Compound	Space group	Case	Functional	Remark	Result
Cr3 V1(001)	Cmcm	6.0 Å thick layer	DFT-r2SCAN	-	surface energy σ 3.54 J m⁻²
Ga1 Pt1 Si1	P4/nmm	neutral platinum on the silicon site, 24 atoms per supercell, pure elements as reference	DFT-PBEsol	-	defect formation energy 1.20 eV
Si1 Zr2	I4/mcm	strontium at the zirconium position, site fraction 1/16	DFT-HSE06	doubtful: it includes the strain energy of another functional's geometry	substitution energy 3.74 eV
Al2 Ca1 Se2 Te2	Cccm	-	mBEEF	-	formation energy from the elements -1.12 eV per atom
Al1 P1(001)	P4_2/mnm	15.6 Å thick layer	TASK	-	VBM depth below vacuum 5.90 eV
S6 Sn1 Ta1 Ti1	Cm	neutral sulfur self-interstitial, 27 atoms per supercell, pure elements as reference	DFT-r2SCAN	doubtful: it includes the strain energy of another functional's geometry	defect formation energy 1.97 eV
Cr1 Nb2 Sb5 Ti8	C2	-	DFT-r2SCAN	-	D(E) averaged from about 0.4 eV below to about 0.4 eV above E_F 0.800 states/eV per atom
Sc5Bi4Te	I4/mmm	-	DFT-PBEsol	-	D(E) averaged from about 0.4 eV below to about 0.4 eV above E_F 0.347 states/eV per atom
Nb5Ir4Rh	P4/mmm	(101) surface, 11.2 Å film	DFT-HSE06	-	D(E) averaged from about 0.2 eV below to about 0.2 eV above E_F 0.576 states/eV per atom
Ag1 Au4 Ga1	P2/m	-	PET-MAD-S 1.6 (machine-learned potential)	-	atomic volume 17.3 A^3/atom
Ge1 Hf1 Ru2	Fm-3m	lead at the germanium position, site fraction 1/8	DFT-r2SCAN	-	substitution energy 1.71 eV
Al1 Mg2 S8 Ti3	R-3m	gold at the magnesium position, site fraction 1/4	DFT-r2SCAN	-	substitution energy 2.67 eV